DFT results

Compound & Space group & Case & Method & Remark & Defect formation energy [eV] \\
\hline
MoWTa₂N₄ & P3m1 & point defect Ta_Mo[0], 32-site supercell, all Δμ = 0 relative to the elemental phases & DFT-PBEsol & - & -1.29 \\
InZn₂Mg₅ & Fmmm & point defect Zn_In[0], 32-site supercell, all Δμ = 0 relative to the elemental phases & DFT-HSE06 & doubtful: it includes the strain energy of another functional's geometry & 0.07 \\
Pd₃Mg₂As₂ & C2/m & point defect Pd_Mg[0], 28-site supercell, all Δμ = 0 relative to the elemental phases & MACE-MPA-0 (machine-learned potential) & doubtful: it relaxed to a cell whose proportions differ from the given one's by over 8% & 0.89 \\
Na₃Ba₃PBi₂ & P31m & point defect V_Ba[0], 27-site supercell, all Δμ = 0 relative to the elemental phases & r2SCAN+D3(BJ) & - & 4.04 \\
VAlSrO₅ & C2/c & neutral antisite vanadium on the Sr sublattice, 32-site supercell, all Δμ = 0 relative to the elemental phases & DFT-HSE06 & - & 2.44 \\
WNbS₂Se₂ & P3m1 & point defect V_Nb[0] (next to 6 Se), 48-site supercell, all Δμ = 0 relative to the elemental phases & r2SCAN+rVV10 & - & 4.16 \\
La4PdAg3 & Pmm2 & neutral Ag vacancy (site 1 of 3), 32-atom cell, from the pure elements & DFT-PBEsol & - & 0.93 \\
In₈Sr & I4/mmm & point defect Srᵢ[0], In-rich environment, 27 atoms per supercell & PET-OMat-S (machine-learned potential) & doubtful: the cells may differ in a second way, such as a distortion that only some of them made, so their differences needn't come from the stated change & 0.74 \\
K2Li2HfSe4 & C2/m & neutral Li vacancy, 27-atom cell, from the pure elements & r2SCAN+SOC & doubtful: it includes the strain energy of another functional's geometry & 3.03 \\
CuPdLa₂Ge₂ & P6̄m2 & point defect Pdᵢ[0], 24-site supercell, all Δμ = 0 relative to the elemental phases & r2SCAN+SOC & - & 0.66 \\
Pb₇Se₆Te & P1̄ & point defect V_Pb[0] (site 4 of 4), 28-site supercell, all Δμ = 0 relative to the elemental phases & DFT-HSE06 & doubtful: it includes the strain energy of another functional's geometry & 2.48 \\
Rh₂YAs₂ & P4/nmm & point defect Rhᵢ[0], 30-site supercell, all Δμ = 0 relative to the elemental phases & DFT-r2SCAN & - & 1.77 \\
SnHf₂Pb₃O₉ & P3m1 & point defect V_Hf[0] (site 2 of 2), 30-site supercell, all Δμ = 0 relative to the elemental phases & PET-OMat-S (machine-learned potential) & - & 15.55 \\
GaIn₃S₄ & Pm & point defect V_S[0] (site 4 of 4), 32-site supercell, all Δμ = 0 relative to the elemental phases & DFT-r2SCAN & doubtful: it includes the strain energy of another functional's geometry & 2.53 \\
Mg₂NaRbP₂ & P4mm & point defect V_Na[0], 24-site supercell, all Δμ = 0 relative to the elemental phases & DFT-HSE06 & doubtful: it includes the strain energy of another functional's geometry & 1.87 \\
AlGa₇P₇As & Cm & point defect P_Ga[0] (site 3 of 7), 32-site supercell, all Δμ = 0 relative to the elemental phases & DFT-HSE06 & doubtful: it includes the strain energy of another functional's geometry & 3.31 \\
In₄AuNi & P4/mmm & point defect V_Au[0], 24-site supercell, all Δμ = 0 relative to the elemental phases & DFT-HSE06 & doubtful: it includes the strain energy of another functional's geometry & 1.31 \\
Rh₆SrGe₃Si & P6̄m2 & point defect Siᵢ[0], 33-site supercell, all Δμ = 0 relative to the elemental phases & DFT-PBEsol & - & 2.13 \\
VY₆O₁₂ & R3̄ & point defect Cuᵢ[0], 38-site supercell, all Δμ = 0 relative to the elemental phases & WC & doubtful: it includes the strain energy of another functional's geometry & -0.77 \\
Rh₂BaF₁₂ & P1̄ & point defect V_Rh[0], 30-site supercell, all Δμ = 0 relative to the elemental phases & HSE06+D3(BJ) & doubtful: it includes the strain energy of another functional's geometry & 11.34 \\
SnAl₅Sr₅ & P6̄m2 & point defect Bᵢ[0], 44-site supercell, all Δμ = 0 relative to the elemental phases & DFT-r2SCAN & - & 1.76 \\
In₄TeS₃ & Pm & point defect V_In[0] (site 1 of 4), 32-site supercell, all Δμ = 0 relative to the elemental phases & DFT (LDA) & doubtful: it includes the strain energy of another functional's geometry & 3.17 \\
Bi₃La₆SbTe₂ & C2/m & point defect V_Te[0], 36-site supercell, all Δμ = 0 relative to the elemental phases & DFT-HSE06 & doubtful: it includes the strain energy of another functional's geometry & 4.48 \\
Pt₃Ru₅ & Cmm2 & point defect V_Ru[0] (next to 4 Pt and 8 Ru), Ru-rich environment, 32 atoms per supercell & SOGGA & doubtful: it includes the strain energy of another functional's geometry & 2.05 \\